compound & symmetry & system & method & computed E$_{g}$^dir [eV] \\
\hline
ordered Sn$_{0.2}$Ge$_{0.4}$Si$_{0.4}$ & Imm2 & +4.5% [100] uniaxial strain, lateral dimensions fixed & LAK & 0.203 \\